Relaxed structures from a DFT study of the aqueous cleavage of the Al-N bond of AlCl2(H2O)-NHAl(OH)2(H2O) (a cluster model of AlN) by H3PO4; 3 further explicit waters

They can include metastable forms and fragments. Learned potentials proposed many of the starting structures.

The reactants' complex (2 Al, 2 Cl, 16 H, 1 N, 11 O and 1 P atoms, singlet), relaxed in B3LYP-D4 in a continuum of water:
33
pbc="F F F"
O 0.344 -0.627 -2.788
Al -0.473 -0.879 -1.174
O -1.23 0.642 -0.784
O -1.579 -2.223 -1.235
N 0.852 -1.361 0.097
Al 2.37 -0.313 0.515
O 1.753 1.246 1.06
Cl 3.45 -1.305 2.115
Cl 3.654 -0.133 -1.216
O -0.152 1.252 2.852
P -1.48 0.416 2.75
O -0.982 -1.056 2.47
O -2.297 0.878 1.494
O -2.282 0.575 3.986
O 0.603 2.696 -0.926
O 1.243 1.659 -3.317
O -2.526 -2.702 1.246
H 0.751 0.308 -3.039
H -0.693 1.458 -0.89
H -2.288 -2.215 -1.892
H -2.251 -2.564 0.298
H 1.173 -2.312 -0.125
H 2.394 1.841 1.479
H 0.336 -1.456 0.988
H 0.532 1.196 2.107
H -1.656 -1.693 2.03
H -1.847 0.77 0.562
H 0.489 3.628 -0.688
H 1.079 2.261 -0.172
H 0.885 -1.325 -3.192
H 2.206 1.639 -3.432
H 1.087 2.146 -2.464
H -3.462 -2.451 1.284

The products' complex (2 Al, 2 Cl, 16 H, 1 N, 11 O and 1 P atoms, singlet), relaxed in B3LYP-D4 in a continuum of water:
33
pbc="F F F"
O 0.317 1.545 1.293
Al -0.803 0.556 2.21
O -1.114 0.969 3.868
O -2.33 0.439 1.336
N 0.079 -1.181 2.159
Al -1.236 -1.575 -1.449
O -2.234 -0.113 -1.097
Cl -1.97 -3.179 -0.222
Cl -1.381 -2.004 -3.549
O 2.067 0.433 -0.088
P 1.57 -0.274 -1.389
O 0.412 -1.224 -0.962
O 2.774 -1.176 -1.849
O 1.195 0.656 -2.495
O -1.148 1.917 -2.31
O 3.433 -3.054 -0.145
O -0.723 3.603 -0.176
H -1.925 0.721 -1.584
H -0.368 1.074 4.474
H -3.109 0.076 1.78
H 0.36 -1.421 1.199
H 0.932 -1.198 2.728
H -2.321 0.137 -0.076
H -0.516 -1.943 2.499
H 1.327 0.924 0.488
H 3.04 -1.894 -1.189
H -1.485 2.187 -3.178
H -0.259 1.49 -2.466
H -0.031 2.332 0.808
H 3.789 -2.678 0.677
H 2.641 -3.544 0.132
H -0.892 3.103 -1.008
H -0.089 4.294 -0.42

An intermediate (2 Al, 2 Cl, 16 H, 1 N, 11 O and 1 P atoms, singlet), relaxed in B3LYP-D4 in a continuum of water:
33
pbc="F F F"
O 1.215 -1.521 0.993
Al -0.547 -1.266 1.389
O -0.823 0.363 2.043
O -0.886 -2.517 2.55
N -1.492 -1.419 -0.238
Al -1.521 0.178 -1.415
O -1.543 1.877 -2.445
Cl -3.669 -0.238 -2.187
Cl -0.503 -0.927 -3.222
O 2.45 1.678 -0.519
P 0.896 1.964 -0.416
O 0.13 0.678 -0.718
O 0.637 2.309 1.107
O 0.551 3.098 -1.328
O -2.355 1.248 0.051
O 1.869 -2.032 -1.442
O 3.147 0.191 1.622
H 1.913 -0.884 1.32
H -1.056 0.432 2.98
H -1.771 -2.561 2.938
H -1.954 1.041 0.939
H -1.113 -2.205 -0.776
H -1.53 1.793 -3.412
H -0.783 2.476 -2.189
H 2.802 1.129 0.233
H 1.161 -1.688 -2.034
H 0.097 1.587 1.571
H -2.46 -1.697 -0.042
H -3.317 1.154 0.132
H 1.467 -1.749 0.03
H 1.915 -2.983 -1.628
H 4.027 -0.216 1.674
H 3.048 0.707 2.439

The products' complex (2 Al, 2 Cl, 16 H, 1 N, 11 O and 1 P atoms, singlet), relaxed in B3LYP-D4 in a continuum of water:
33
pbc="F F F"
O -1.747 -1.065 1.078
Al -0.343 0.11 1.721
O -0.901 1.47 0.438
O 0.804 -0.711 0.394
N 0.273 -1.33 2.998
Al -0.984 -2.103 -2.52
O -2.224 -1.547 -1.414
Cl 0.281 -3.429 -1.326
Cl -1.778 -3.203 -4.204
O 0.887 1.388 -4.029
P 0.438 0.633 -2.685
O -0.017 -0.784 -3.157
O 1.632 0.495 -1.755
O -0.711 1.433 -2.129
O -1.324 0.822 3.05
O 1.248 1.182 2.139
O 2.36 2.339 0.07
H 0.616 -1.616 0.08
H -0.817 1.415 -0.576
H 1.16 -0.211 -0.409
H 0.875 -0.95 3.734
H 0.802 -2.088 2.558
H -2.838 -0.873 -1.739
H -0.519 -1.769 3.476
H -2.606 -0.925 1.504
H -0.68 2.382 0.681
H 1.65 0.985 -4.479
H -1.882 1.573 2.815
H -1.923 -1.232 0.089
H 1.084 1.862 2.812
H 1.721 1.639 1.37
H 3.328 2.377 0.092
H 2.134 1.726 -0.678

The reactants' complex (2 Al, 2 Cl, 16 H, 1 N, 11 O and 1 P atoms, singlet), relaxed in B3LYP-D4 in a continuum of water:
33
pbc="F F F"
O 2.63 0.586 1.728
Al -0.38 -0.213 -2.517
O -0.991 1.305 -1.854
O -1.518 -1.423 -1.716
N 1.334 -0.58 -1.824
Al 2.029 0.033 -0.053
O 0.682 1.391 0.2
Cl 3.63 -1.675 0.016
Cl 3.43 1.568 -1.072
O -2.882 1.123 -0.017
P -2.32 0.325 1.232
O -1.81 -1.031 0.764
O -3.599 0.158 2.165
O -1.317 1.14 2.001
O 0.825 -1.241 0.852
O -0.541 -0.316 -4.235
O 0.777 0.433 3.577
H 1.944 0.528 2.471
H -1.091 2.068 -2.441
H -1.699 -1.314 -0.704
H -0.053 0.654 3.083
H 2.027 -0.258 -2.509
H 0.05 1.325 0.966
H 1.446 -1.6 -1.819
H -2.207 1.225 -0.761
H -1.444 -2.37 -1.918
H -4.296 -0.418 1.807
H -0.174 -1.171 0.829
H 1.062 -2.178 0.786
H 3.418 0.111 2.036
H 0.096 1.55 -0.59
H 0.084 -0.849 -4.744
H 0.859 1.115 4.261
